Compound, Space group, Case, Functional, Remark, Result
orthorhombic PtNi2Al3, "Fmm2, orthorhombic", uniaxial strain ε = +1.2% along [100], r2SCAN meta-GGA, -, "density of states within about 0.2 eV of the Fermi level 0.373 states/eV per atom; energy relative to the unstrained cell 1.254 meV/atom; uniaxial stress, positive in tension 2.571 GPa"
trigonal GaAl2AsSb2, "P3m1, trigonal", -, DFT (PBE), -, lattice constant a 4.288 Å; lattice constant c 10.49 Å; density 4.393 g/cm³; mean distance to the nearest neighbour 2.587 Å; shortest distance from As to its first shell of neighbours 2.494 Å; longest distance from As to its first shell of neighbours 2.581 Å
trigonal TiTaNbC3, "P-3m1, trigonal", "P-3m1-ordered, unlike-pair fraction 33%", PET-OMat-S (machine-learned potential), -, bulk modulus 281 GPa
trigonal ordered Mg0.125Hg0.25Zn0.625Te, "P3m1, trigonal", -, PET-MAD-S 1.6 (machine-learned potential), -, lowest optical phonon at the zone centre (negative if imaginary) 15.41 cm⁻¹
hexagonal TiMoN2, "P-6m2, hexagonal", "ε_biax = -3% in the (10-10) plane, all other strains zero", optB88-vdW, -, calculated band gap 0.00 eV
monoclinic HfTi2VO8, "Cm, monoclinic", +1.5% (001) biaxial strain, PBE+U, -, net moment 0.08 μB per atom
tetragonal ordered Ag2Sb0.75As0.25, "P4mm, tetragonal", -, SevenNet-l3i5 (machine-learned potential), without LO-TO splitting, top optical phonon 134 cm⁻¹
hexagonal CsLuMn2O6, "P-6m2, hexagonal", -, DFT (PBEsol), -, net moment 0.57 μB per atom
monoclinic Au3InBi, "P2/m, monoclinic", "ε_biax = -3% in the (001) plane, all other strains zero", SevenNet-l3i5 (machine-learned potential), -, "energy relative to the unstrained cell 20.67 meV/atom; mean in-plane stress, positive in tension -5.154 GPa"
cubic MnCu3, "Pm-3m, cubic", -, DFT (PBE), not the ground state, density of states within about 0.2 eV of the Fermi level 0.670 states/eV per atom; spin polarisation near the Fermi level -59.16 %; shear modulus (Hill average) 47.35 GPa; Young's modulus (Hill average) 125.9 GPa; elastic constant C11 153.2 GPa; elastic constant C12 107.8 GPa
Al2AsSb, R3m, -, GW (G₀W₀@PBE), -, calculated smallest direct gap 1.321 eV
ordered Hf0.5Ti0.5S2, -, free-standing 2D crystal, HSE06 hybrid DFT, -, calculated smallest direct gap 1.338 eV
cubic Al3S4, "Fd-3m, cubic", -, vdW-DF-C09, -, volume 18.3 Å³ per atom
cubic Ni4N, "P-43m, cubic", +2% (001) biaxial strain, PET-MAD-S 1.6 (machine-learned potential), -, "energy relative to the unstrained cell 1.318 meV/atom; mean in-plane stress, positive in tension 0.914 GPa"
orthorhombic ordered Sn0.25Si0.75C, "Amm2, orthorhombic", uniaxial strain ε = +1.6% along [100], DFT (PBEsol), -, "hole mass (harmonic mean over directions) 0.449 m_e; energy relative to the unstrained cell 3.295 meV/atom; uniaxial stress, positive in tension 5.671 GPa"
NbPbS2, P63/mmc, -, r2SCAN meta-GGA, -, elastic constant C44 7.62 GPa; Poisson's ratio (Hill average) 0.336